Calculated properties

stannous chloride in No. 8 | r²SCAN+rVV10 | energy above competing phases 16 meV/atom | cohesive energy 3.23 eV/atom; vs measured: SnCl2 (Pnma): cohesive energy 870.6 kJ/mol, or 3.008 eV per atom (enthalpy of atomisation at 298.15 K)
AuRhCsAs in No. 129 | r2SCAN | energy above competing phases 39 meV/atom | states at Fermi level 0.27 per eV per atom
AuCsS in No. 51 | r²SCAN+rVV10 | energy above competing phases 29 meV/atom
TcVBr2Cl4 in No. 5 | r²SCAN+U+rVV10 | energy above competing phases -23 meV/atom